Relaxed structures from a DFT study of these cases:
- an N vacancy with added 2 H near the interface of Al2SiO5 on GaN(0001)
- an N vacancy near the interface of Al2SiO5 on GaN(0001)

They can include metastable forms and reference structures, such as a clean host or a free molecule. Learned potentials proposed many of the starting structures, and made any amorphous part.

A periodic cell (Al30Ga75H6N74O76Si15, charge +1), relaxed in r2SCAN:
276
Lattice="11.4785 0 0 -0.4415 11.47 0 0.5053 -0.5656 23.5528" pbc="T T T"
N 3.591 0.937 0.023
N 0.471 1.674 0.048
N 7.237 8.625 0.046
N 0.997 10.151 0.029
N 2.698 3.976 0.076
N 8.075 5.57 0.067
N 10.282 7.862 0.055
N 9.384 10.886 0.076
Ga 8.463 0.737 0.502
Ga 5.387 1.512 0.49
Ga 7.572 3.751 0.541
Ga 3.639 7.549 0.541
Ga 10.69 3.015 0.64
Ga 4.51 4.532 0.57
Ga 1.417 5.308 0.618
Ga 9.877 6.021 0.6
Ga 6.697 6.843 0.62
Ga 0.584 8.349 0.648
Ga 5.847 9.849 0.567
Ga 2.817 10.57 0.587
Ga 2.246 2.205 0.678
Ga 8.939 9.096 0.72
Ga -0.328 11.392 0.712
N 8.473 0.703 2.482
N 5.399 1.464 2.474
N 7.601 3.759 2.508
N 4.513 4.52 2.542
N 3.618 7.584 2.535
N 5.844 9.899 2.533
N 2.294 2.209 2.605
N 10.692 2.995 2.586
N 1.427 5.315 2.57
N 9.828 6.058 2.56
N 6.724 6.83 2.577
N 0.564 8.355 2.585
N 8.948 9.117 2.638
N 2.759 10.637 2.551
N -0.341 11.392 2.633
Ga 5.835 3.249 3.148
Ga 6.716 0.204 3.166
Ga 3.647 0.943 3.185
Ga 0.53 1.716 3.238
Ga 8.912 2.485 3.163
Ga 2.752 4.018 3.174
Ga 11.144 4.785 3.199
Ga 8.048 5.546 3.168
Ga 4.948 6.31 3.163
Ga 1.885 7.081 3.224
Ga 10.277 7.834 3.223
Ga 7.156 8.613 3.2
Ga 4.077 9.363 3.181
Ga 1.011 10.134 3.237
Ga 9.354 10.914 3.221
N 6.719 0.199 5.134
N 3.635 0.957 5.15
N 8.925 2.48 5.124
N 5.837 3.256 5.111
N 2.745 4.016 5.133
N 11.144 4.777 5.147
N 8.049 5.549 5.13
N 4.947 6.322 5.126
N 0.54 1.712 5.187
N 1.871 7.087 5.174
N 10.272 7.851 5.174
N 7.154 8.618 5.157
N 4.064 9.384 5.158
N 1.003 10.147 5.196
N 9.367 10.91 5.171
Ga 7.603 3.761 5.745
Ga 4.511 4.538 5.743
Ga 11.576 -0.072 5.821
Ga 8.481 0.708 5.784
Ga 5.395 1.482 5.759
Ga 2.314 2.238 5.781
Ga 10.689 2.996 5.768
Ga 1.431 5.293 5.772
Ga 9.82 6.055 5.759
Ga 6.711 6.823 5.756
Ga 3.642 7.596 5.793
Ga 0.56 8.365 5.819
Ga 8.923 9.118 5.785
Ga 5.825 9.885 5.791
Ga 2.763 10.664 5.843
N 8.486 0.7 7.745
N 5.396 1.5 7.712
N 2.297 2.255 7.749
N 10.697 2.99 7.724
N 7.614 3.759 7.702
N 4.503 4.545 7.697
N 1.429 5.301 7.722
N 9.833 6.053 7.705
N 6.707 6.822 7.714
N 3.64 7.599 7.75
N 8.922 9.109 7.745
N 11.568 -0.084 7.795
N 0.57 8.384 7.779
N 5.811 9.882 7.761
N 2.761 10.697 7.854
Ga 6.703 0.21 8.331
Ga 8.938 2.49 8.35
Ga 5.833 3.296 8.322
Ga 11.152 4.772 8.336
Ga 8.055 5.557 8.293
Ga 10.269 7.837 8.338
Ga 0.528 1.713 8.362
Ga 2.755 4.051 8.361
Ga 4.948 6.306 8.38
Ga 1.883 7.073 8.372
Ga 7.15 8.598 8.362
Ga 9.346 10.882 8.409
Ga 3.652 1.045 8.459
Ga 4.052 9.359 8.45
Ga 0.996 10.159 8.473
N 8.067 5.556 10.225
N 6.642 0.23 10.279
N 0.557 1.675 10.333
N 8.962 2.489 10.318
N 5.826 3.303 10.267
N 2.755 4.045 10.334
N 11.166 4.746 10.292
N 4.956 6.255 10.338
N 1.881 7.042 10.308
N 10.274 7.796 10.276
N 7.132 8.586 10.322
N 4.052 9.264 10.433
N 9.291 10.867 10.393
N 0.951 10.126 10.5
Ga 5.285 1.52 10.798
Ga 2.372 2.212 10.783
Ga 7.608 3.797 10.826
Ga 9.822 6.022 10.839
Ga 8.415 0.731 10.931
Ga 6.718 6.78 10.899
Ga 0.531 8.272 10.912
Ga 5.838 9.89 10.897
Ga 11.481 -0.067 11.033
Ga 10.726 2.993 10.954
Ga 4.512 4.517 11.043
Ga 1.422 5.291 10.955
Ga 8.913 9.021 10.996
Ga 3.631 7.442 11.095
Ga 2.718 10.313 11.316
H 3.504 0.266 11.751
H 9.052 8.654 12.474
O 5.428 1.79 12.68
O 2.248 2.102 12.659
O 7.563 3.814 12.674
O 9.781 5.658 12.687
O 6.822 6.391 12.688
O 0.938 8.197 12.715
O 5.773 10.221 12.701
O 8.295 1.045 12.807
O 11.076 0.368 12.88
O 11.1 3.137 12.864
O 4.176 4.116 12.903
O 1.165 5.436 12.855
O 3.563 6.949 12.86
H 4.41 9.861 13.035
O 3.41 9.727 13.235
Al 7.065 2.247 13.35
Al 0.64 1.764 13.461
Al 3.861 2.165 13.546
Al 11.122 4.81 13.481
Al 8.184 5.401 13.491
Al 2.166 6.583 13.805
Al 9.49 0.189 13.858
O 8.096 10.084 13.951
Si 0.52 8.775 14.16
Si 6.441 10.04 14.165
Al 6.343 6.982 14.319
O 3.56 0.677 14.396
Si 4.267 4.687 14.444
O 1.301 10.172 14.431
O 10.467 8.852 14.467
Si 2.872 10.605 14.524
O 8.125 7 14.623
O 5.96 8.599 14.686
Al 8.807 8.611 14.833
O 8.753 4.442 14.86
O 5.55 5.524 14.853
O 7.011 2.384 15.023
O 1.148 7.505 15.048
O 0.886 1.698 15.128
O 4.021 3.155 15.102
O 2.953 5.466 15.106
O 6.429 -0.319 15.202
O 11.187 5.234 15.254
O 9.733 0.774 15.432
Si 9.755 4.744 16.017
O 3.522 10.239 15.997
Al 0.079 6.748 16.428
O 8.56 9.298 16.364
Si 6.648 2.445 16.542
Al 1.056 0.829 16.551
Al 5.603 -0.343 16.728
O 5.276 1.541 16.846
Al 3.597 2.458 16.799
O 10.115 3.357 16.834
O 9.688 6.107 16.94
O 0.763 10.594 16.895
Al 9.484 1.382 16.99
O 1.791 3.522 16.996
Al 2.785 5.086 16.983
O 6.621 3.902 17.181
O 2.688 1 17.271
O 1.451 6.206 17.419
O 11.141 8.171 17.354
O 7.753 1.604 17.478
Al 2.635 10.675 17.517
Al 0.238 3.249 17.709
O 4.036 3.945 17.729
O 3.873 6.647 17.693
O 6.694 6.797 17.707
Si 8.123 9.727 17.806
O 6.504 10.158 17.773
O 11.314 1.397 17.857
Si 0.358 9.432 17.973
O 9.35 -0.256 18.202
Al 8.416 6.738 18.215
O 1.987 9.078 18.252
O 4.198 10.878 18.309
Si 5.313 6.93 18.517
Al 2.394 7.348 18.467
Al 5.6 4.121 18.575
O 8.443 8.46 18.771
O 11.304 4.125 19.146
Al 10.723 0.167 19.245
O 11.188 10.194 19.203
O 8.805 5.31 19.254
O 4.967 8.334 19.271
Al 5.442 10.091 19.258
Al 7.538 1.737 19.363
O 9.164 2.543 19.382
O 5.39 5.614 19.538
O 6.207 2.838 19.612
Si 9.745 4.088 19.643
O 7.096 0.092 19.968
O 2.056 6.963 20.063
O 10.673 0.914 20.896
O 5.358 10.04 21.106
O 1.737 -0.367 21.274
O 7.672 1.998 21.321
O 1.416 2.575 21.289
O 10.107 3.805 21.269
O 2.325 4.735 21.307
O 9.382 7.321 21.285
O 6.356 7.515 21.342
O 8.049 9.87 21.336
O 4.614 2.626 21.396
O 0.238 8.65 21.44
O 2.935 9.06 21.353
Si 6.244 2.95 21.501
O 6.699 4.493 21.485
Al 5.676 5.891 21.501
O 0.25 6.02 21.458
Si 2.433 6.361 21.501
O 4.059 6.693 21.496
Al 4.611 8.452 21.541
Si 6.766 10.819 21.488
Al 9.435 2.142 21.553
Al 0.452 4.24 21.56
Al 0.831 0.998 21.745
Al 7.93 8.155 21.702
Al 3.051 3.212 21.781
Si 10.867 7.324 21.847
Si 1.52 9.601 21.804
H 4.049 0.37 22.554
H 8.54 5.018 22.6
H 9.892 10.243 22.609
N 7.187 -0.325 23.257
N 9.467 1.944 23.436
N 6.318 2.706 23.406
N 2.315 6.536 23.365
N 11.69 4.179 23.503
N 5.477 5.733 23.524
N 4.63 8.751 23.498

A periodic cell (Al30Ga75H6N74O76Si15, charge -1), relaxed in r2SCAN:
276
Lattice="11.4785 0 0 -0.4415 11.47 0 0.5053 -0.5656 23.5528" pbc="T T T"
N 3.572 0.931 0.011
N 0.45 1.671 0.042
N 10.264 7.857 0.049
N 7.217 8.611 0.042
N 0.98 10.146 0.021
N 2.678 3.974 0.067
N 8.052 5.562 0.065
N 9.362 10.88 0.065
Ga 8.445 0.736 0.504
Ga 5.366 1.505 0.493
Ga 7.551 3.742 0.543
Ga 3.62 7.544 0.539
Ga 10.668 3.016 0.632
Ga 4.488 4.528 0.575
Ga 1.397 5.305 0.615
Ga 9.855 6.012 0.597
Ga 6.673 6.832 0.626
Ga 0.568 8.341 0.646
Ga 5.829 9.838 0.571
Ga 2.8 10.564 0.585
Ga 2.227 2.201 0.672
Ga 8.917 9.09 0.718
Ga -0.35 11.385 0.704
N 8.442 0.696 2.474
N 5.371 1.454 2.464
N 7.568 3.748 2.503
N 4.488 4.51 2.536
N 9.797 6.046 2.549
N 3.593 7.572 2.524
N 5.819 9.89 2.527
N 2.732 10.625 2.538
N 2.267 2.2 2.59
N 10.659 2.99 2.569
N 1.4 5.305 2.557
N 6.695 6.819 2.575
N 0.536 8.341 2.574
N 8.917 9.106 2.627
N -0.374 11.381 2.614
Ga 6.684 0.197 3.176
Ga 3.619 0.932 3.187
Ga 0.497 1.708 3.224
Ga 8.882 2.477 3.169
Ga 5.804 3.235 3.163
Ga 2.726 4.009 3.176
Ga 11.116 4.775 3.2
Ga 8.018 5.532 3.177
Ga 4.918 6.297 3.176
Ga 1.86 7.069 3.222
Ga 10.245 7.822 3.22
Ga 7.126 8.602 3.21
Ga 4.05 9.352 3.186
Ga 0.981 10.124 3.232
Ga 9.321 10.904 3.218
N 6.677 0.193 5.131
N 3.596 0.942 5.13
N 8.885 2.469 5.116
N 5.797 3.233 5.114
N 2.716 4.006 5.117
N 11.112 4.766 5.136
N 8.011 5.53 5.128
N 4.913 6.303 5.127
N 4.034 9.368 5.143
N 0.493 1.701 5.151
N 1.843 7.068 5.156
N 10.228 7.833 5.157
N 7.117 8.605 5.155
N 0.959 10.129 5.17
N 9.321 10.895 5.153
Ga 11.533 -0.081 5.806
Ga 8.441 0.697 5.795
Ga 5.341 1.462 5.803
Ga 2.268 2.223 5.769
Ga 10.652 2.982 5.77
Ga 7.559 3.74 5.766
Ga 4.477 4.516 5.769
Ga 1.403 5.276 5.779
Ga 9.784 6.037 5.766
Ga 6.676 6.808 5.77
Ga 3.609 7.584 5.802
Ga 0.522 8.34 5.803
Ga 8.888 9.105 5.793
Ga 5.789 9.879 5.807
Ga 2.721 10.648 5.844
N 11.51 -0.092 7.748
N 8.447 0.691 7.737
N 5.314 1.466 7.744
N 2.223 2.244 7.684
N 10.647 2.981 7.709
N 7.558 3.735 7.712
N 4.471 4.516 7.713
N 1.399 5.279 7.715
N 9.791 6.029 7.7
N 6.67 6.806 7.715
N 3.607 7.585 7.743
N 0.523 8.332 7.734
N 8.885 9.092 7.742
N 5.777 9.882 7.76
N 2.697 10.66 7.801
Ga 11.122 4.753 8.339
Ga 8.013 5.534 8.305
Ga 10.233 7.815 8.346
Ga 6.661 0.217 8.369
Ga 0.482 1.698 8.362
Ga 8.899 2.478 8.366
Ga 5.78 3.242 8.38
Ga 2.711 3.996 8.373
Ga 4.905 6.288 8.394
Ga 1.851 7.052 8.375
Ga 7.107 8.59 8.373
Ga 0.924 10.12 8.425
Ga 9.309 10.87 8.418
Ga 3.522 1.012 8.547
Ga 4.003 9.364 8.461
N 8.045 5.551 10.229
N 6.721 0.233 10.296
N 0.473 1.655 10.315
N 8.939 2.495 10.323
N 5.828 3.281 10.322
N 2.726 3.934 10.323
N 11.152 4.731 10.288
N 4.91 6.256 10.344
N 1.864 7.004 10.306
N 10.235 7.76 10.277
N 7.094 8.575 10.32
N 3.997 9.339 10.421
N 0.797 10.03 10.361
N 9.271 10.84 10.396
Ga 2.426 1.932 10.696
Ga 9.811 5.998 10.835
Ga 10.718 2.973 10.95
Ga 7.595 3.799 10.851
Ga 1.442 5.223 10.934
Ga 6.68 6.771 10.89
Ga 0.515 8.243 10.901
Ga 5.797 9.914 10.885
Ga 11.479 -0.105 10.99
Ga 8.453 0.724 10.955
Ga 5.423 1.492 11.039
Ga 4.456 4.484 11.01
Ga 8.883 9.002 10.989
Ga 3.598 7.521 11.088
Ga 2.575 10.661 11.16
H 4.196 0.561 11.56
H 9.008 8.63 12.473
O 2.339 2.095 12.617
O 7.707 3.87 12.701
O 9.846 5.695 12.701
O 6.861 6.416 12.684
O 0.959 8.188 12.719
O 5.882 10.28 12.684
O 8.441 1.092 12.842
O 1.201 5.429 12.844
O 3.585 6.966 12.845
O 11.165 0.343 12.875
O 5.668 1.942 12.922
O 11.143 3.128 12.865
O 4.18 4.145 12.887
H 4.463 9.873 13.06
O 3.525 9.693 13.346
Al 0.747 1.759 13.4
Al 3.963 2.177 13.507
Al 7.287 2.329 13.464
Al 11.169 4.801 13.471
Al 8.249 5.467 13.488
Al 2.169 6.624 13.758
Al 9.611 0.189 13.863
O 8.167 10.122 13.974
Si 6.504 10.081 14.15
Si 0.572 8.812 14.153
Al 6.371 7.013 14.297
O 3.637 0.71 14.408
Si 4.276 4.724 14.414
O 10.517 8.907 14.479
O 1.374 10.183 14.469
Si 2.95 10.629 14.519
O 8.163 7.034 14.617
O 6.031 8.636 14.677
O 5.554 5.568 14.846
Al 8.852 8.641 14.818
O 8.767 4.513 14.887
O 1.174 7.525 15.046
O 0.948 1.726 15.086
O 4.071 3.19 15.089
O 2.958 5.485 15.092
O 6.502 -0.303 15.221
O 7.342 2.354 15.152
O 11.215 5.248 15.258
O 9.863 0.718 15.469
Si 9.789 4.773 16.027
O 3.575 10.297 16.032
Al 0.114 6.779 16.404
O 8.589 9.258 16.383
Al 1.086 0.875 16.52
Si 6.74 2.446 16.585
Al 5.63 -0.342 16.713
Al 3.677 2.458 16.738
O 5.347 1.558 16.816
O 10.118 3.383 16.86
Al 2.779 5.084 16.944
O 0.802 10.647 16.922
Al 9.508 1.364 16.983
O 1.763 3.559 16.999
O 9.727 6.131 16.96
O 6.654 3.906 17.214
O 2.724 1.049 17.258
O 11.184 8.201 17.345
O 1.472 6.228 17.41
Al 2.669 10.726 17.522
O 7.801 1.596 17.562
Al 11.715 3.271 17.733
O 4.043 3.944 17.704
O 3.894 6.659 17.683
O 6.713 6.806 17.72
Si 8.148 9.716 17.811
O 6.53 10.15 17.784
O 11.33 1.418 17.869
Si 0.401 9.46 17.968
O 9.383 -0.274 18.206
Al 8.438 6.751 18.207
O 2.029 9.103 18.246
O 4.231 10.924 18.331
Al 2.416 7.364 18.448
Si 5.323 6.933 18.513
Al 5.591 4.116 18.574
O 8.464 8.459 18.795
Al 10.754 0.169 19.236
O 11.309 4.127 19.193
O 11.225 10.2 19.211
O 8.81 5.325 19.261
O 4.972 8.338 19.271
Al 5.459 10.095 19.256
Al 7.539 1.738 19.402
O 9.16 2.562 19.46
O 5.386 5.612 19.534
O 6.192 2.829 19.618
Si 9.742 4.11 19.672
O 7.117 0.083 19.987
O 2.054 6.973 20.042
O 10.671 0.915 20.89
O 5.354 10.035 21.105
O 1.734 -0.361 21.278
O 7.65 1.997 21.339
O 1.404 2.574 21.285
O 10.093 3.838 21.3
O 2.315 4.735 21.288
O 9.374 7.305 21.286
O 6.343 7.504 21.337
O 2.921 9.063 21.345
O 8.042 9.849 21.35
O 4.593 2.622 21.392
O 0.221 8.656 21.436
Al 9.423 2.157 21.534
Si 6.222 2.946 21.51
Al 0.445 4.244 21.546
O 6.679 4.489 21.484
Al 5.654 5.886 21.499
O 0.268 6.036 21.455
Si 2.407 6.363 21.485
O 4.039 6.692 21.485
Al 4.597 8.449 21.532
Si 6.763 10.804 21.5
Al 0.818 0.999 21.745
Al 7.918 8.135 21.703
Al 3.035 3.214 21.777
Si 10.86 7.326 21.848
Si 1.509 9.602 21.801
H 4.032 0.363 22.543
H 8.514 5.009 22.598
H 9.861 10.238 22.599
N 7.172 -0.331 23.259
N 9.448 1.941 23.422
N 6.293 2.702 23.404
N 2.299 6.534 23.353
N 11.676 4.179 23.49
N 5.455 5.727 23.515
N 4.613 8.745 23.488

A periodic cell (Al30Ga75H6N74O76Si15, charge +3), relaxed in r2SCAN:
276
Lattice="11.4785 0 0 -0.4415 11.47 0 0.5053 -0.5656 23.5528" pbc="T T T"
N 3.595 0.912 0.033
N 0.472 1.647 0.045
N 0.999 10.126 0.029
N 2.699 3.948 0.082
N 8.074 5.543 0.083
N 10.28 7.836 0.058
N 7.239 8.594 0.069
N 9.384 10.857 0.087
Ga 8.466 0.708 0.515
Ga 5.392 1.483 0.492
Ga 3.64 7.521 0.543
Ga 10.695 2.991 0.642
Ga 7.574 3.726 0.553
Ga 4.51 4.505 0.573
Ga 1.417 5.282 0.616
Ga 9.878 5.995 0.603
Ga 6.696 6.813 0.636
Ga 0.584 8.321 0.645
Ga 5.851 9.825 0.573
Ga 2.817 10.546 0.59
Ga 2.246 2.178 0.68
Ga 8.944 9.068 0.732
Ga -0.327 11.366 0.709
N 8.471 0.679 2.499
N 5.4 1.439 2.487
N 7.599 3.736 2.524
N 3.618 7.555 2.545
N 5.846 9.876 2.544
N 2.294 2.185 2.616
N 10.691 2.972 2.594
N 4.513 4.495 2.553
N 1.427 5.292 2.577
N 9.826 6.034 2.571
N 6.721 6.805 2.597
N 0.562 8.327 2.589
N 2.758 10.612 2.564
N -0.345 11.369 2.634
N 8.946 9.091 2.654
Ga 6.715 0.18 3.171
Ga 3.647 0.92 3.185
Ga 0.525 1.691 3.231
Ga 8.911 2.462 3.167
Ga 5.834 3.226 3.151
Ga 2.751 3.997 3.171
Ga 11.144 4.762 3.198
Ga 8.048 5.523 3.175
Ga 4.946 6.283 3.172
Ga 1.883 7.057 3.226
Ga 10.275 7.809 3.227
Ga 7.154 8.588 3.208
Ga 4.08 9.333 3.172
Ga 1.003 10.107 3.226
Ga 9.353 10.889 3.222
N 8.92 2.462 5.137
N 5.834 3.233 5.128
N 2.745 3.998 5.147
N 8.046 5.529 5.147
N 4.946 6.293 5.15
N 6.716 0.177 5.156
N 3.632 0.935 5.178
N 0.529 1.69 5.191
N 11.144 4.759 5.157
N 1.87 7.066 5.19
N 10.264 7.831 5.19
N 7.146 8.597 5.177
N 4.07 9.35 5.156
N 0.989 10.121 5.194
N 9.363 10.887 5.181
Ga 7.599 3.742 5.748
Ga 11.569 -0.093 5.814
Ga 8.485 0.688 5.784
Ga 5.404 1.464 5.753
Ga 2.293 2.226 5.755
Ga 10.684 2.98 5.762
Ga 4.511 4.51 5.755
Ga 1.429 5.273 5.774
Ga 9.817 6.033 5.759
Ga 6.71 6.802 5.766
Ga 3.643 7.57 5.796
Ga 0.552 8.341 5.816
Ga 8.915 9.099 5.788
Ga 5.819 9.862 5.798
Ga 2.755 10.611 5.79
N 10.694 2.981 7.727
N 7.6 3.741 7.719
N 4.507 4.509 7.731
N 1.435 5.275 7.741
N 9.831 6.035 7.718
N 6.705 6.805 7.742
N 11.559 -0.098 7.803
N 8.489 0.685 7.753
N 5.389 1.481 7.759
N 2.277 2.233 7.76
N 3.645 7.581 7.77
N 0.562 8.369 7.795
N 8.903 9.097 7.764
N 5.794 9.871 7.789
N 2.751 10.637 7.816
Ga 3.616 0.97 8.206
Ga 6.719 0.19 8.333
Ga 8.935 2.481 8.337
Ga 11.15 4.759 8.334
Ga 8.056 5.536 8.3
Ga 10.252 7.825 8.322
Ga 0.501 1.696 8.363
Ga 5.84 3.276 8.356
Ga 2.757 4.022 8.37
Ga 4.947 6.279 8.383
Ga 1.883 7.056 8.358
Ga 7.131 8.588 8.376
Ga 9.341 10.863 8.418
Ga 4.042 9.338 8.472
Ga 0.992 10.153 8.456
H 3.482 1.239 10.161
N 8.079 5.545 10.24
N 6.705 0.215 10.284
N 0.5 1.675 10.349
N 8.963 2.493 10.297
N 5.854 3.296 10.347
N 11.174 4.746 10.31
N 1.888 7.046 10.308
N 10.248 7.804 10.276
N 2.763 4.006 10.367
N 4.956 6.213 10.354
N 7.083 8.594 10.36
N 9.3 10.845 10.429
N 4.019 9.278 10.494
N 0.973 10.168 10.479
Ga 9.832 6.027 10.84
Ga 0.5 8.274 10.844
Ga 2.227 2.262 10.884
Ga 7.663 3.793 10.898
Ga 1.434 5.298 10.93
Ga 6.721 6.763 10.888
Ga 5.794 9.902 10.926
Ga 11.485 -0.08 11.045
Ga 8.476 0.75 10.957
Ga 5.604 1.567 10.981
Ga 10.698 3.001 10.957
Ga 8.88 9.01 11.013
Ga 4.511 4.49 11.093
Ga 3.655 7.408 11.093
Ga 2.569 9.984 11.549
H 8.929 8.525 12.47
O 4.963 1.279 12.6
O 1.105 8.505 12.591
O 2.182 2.038 12.726
O 7.87 3.838 12.722
O 9.885 5.754 12.719
O 6.864 6.341 12.665
O 5.905 10.62 12.712
H 5.709 -0.033 12.8
O 8.504 1.183 12.799
O 1.25 5.448 12.843
O 11.147 0.302 12.929
O 11.074 3.139 12.908
O 4.241 4.022 12.942
O 3.62 7.013 12.884
O 3.357 10.237 13.141
Al 0.599 1.744 13.547
Al 11.203 4.84 13.462
Al 8.278 5.47 13.473
Al 3.79 2.091 13.632
Al 9.552 0.181 13.815
Al 2.311 6.479 13.859
O 8.155 10.125 13.905
Al 8.257 2.59 13.982
Si 0.583 8.764 14.107
Si 6.499 10.116 14.175
Al 6.355 6.965 14.259
O 10.505 8.727 14.318
O 6.01 8.624 14.41
Si 4.373 4.603 14.489
O 8.143 6.952 14.63
O 1.286 10.116 14.6
Si 2.809 10.708 14.583
O 3.255 0.821 14.725
O 8.86 4.286 14.819
O 5.616 5.512 14.849
Al 8.854 8.578 14.755
O 1.186 7.435 14.915
O 6.863 2.443 14.958
O 3.043 5.401 15.125
O 9.374 1.304 15.167
O 0.625 1.625 15.229
O 4.082 3.118 15.157
O 11.215 5.226 15.237
O 6.496 -0.325 15.269
Si 9.819 4.727 16.031
O 3.561 10.271 16.001
O 8.573 9.364 16.237
Al 0.14 6.757 16.364
Si 6.635 2.442 16.521
Al 1.158 0.898 16.651
Al 5.623 -0.369 16.768
Al 3.673 2.404 16.843
O 5.305 1.503 16.871
Al 9.499 1.472 16.948
O 10.147 3.372 16.875
O 9.676 6.102 16.888
O 1.775 3.5 16.988
Al 2.808 5.045 17.014
O 0.82 10.66 16.976
O 6.6 3.898 17.171
O 11.185 8.22 17.194
O 2.739 1.025 17.435
O 7.77 1.623 17.441
O 1.476 6.206 17.382
Al 2.669 10.667 17.569
O 3.89 6.61 17.695
O 6.709 6.794 17.691
Si 8.16 9.729 17.716
Al 0.261 3.25 17.782
O 4.035 3.906 17.767
O 6.539 10.125 17.754
O 11.316 1.411 17.873
O 9.4 -0.237 18.048
Si 0.371 9.43 17.954
Al 8.424 6.723 18.201
O 1.992 9.052 18.253
O 4.241 10.84 18.336
Si 5.333 6.905 18.517
Al 2.421 7.33 18.473
Al 5.611 4.097 18.596
O 8.523 8.462 18.652
Al 10.712 0.142 19.22
O 11.314 4.129 19.202
O 8.822 5.304 19.233
O 11.124 10.129 19.179
O 9.164 2.543 19.35
O 4.988 8.31 19.259
Al 5.497 10.051 19.266
Al 7.551 1.72 19.36
O 5.417 5.597 19.538
O 6.209 2.801 19.608
Si 9.736 4.077 19.665
O 7.161 0.049 19.95
O 2.061 6.924 20.056
O 10.659 0.888 20.877
O 5.383 10.02 21.105
O 1.719 -0.401 21.256
O 7.677 1.969 21.316
O 1.41 2.548 21.286
O 10.083 3.778 21.285
O 2.329 4.707 21.311
O 9.38 7.294 21.281
O 8.068 9.827 21.341
O 4.619 2.601 21.401
O 6.361 7.494 21.351
O 0.244 8.617 21.44
O 2.942 9.041 21.35
Si 6.246 2.922 21.512
O 6.701 4.465 21.484
Al 5.682 5.869 21.515
O 0.25 5.993 21.461
Si 2.439 6.332 21.502
O 4.064 6.672 21.495
Si 6.796 10.79 21.491
Al 9.434 2.11 21.577
Al 0.45 4.214 21.553
Al 4.616 8.435 21.556
Al 0.825 0.969 21.736
Al 7.935 8.12 21.734
Al 3.051 3.182 21.784
Si 10.867 7.296 21.848
Si 1.522 9.573 21.801
H 4.054 0.345 22.564
H 8.535 4.99 22.615
H 9.885 10.211 22.62
N 7.198 -0.352 23.261
N 6.323 2.679 23.413
N 2.319 6.51 23.367
N 9.468 1.914 23.453
N 11.69 4.153 23.505
N 5.479 5.706 23.533
N 4.632 8.728 23.51
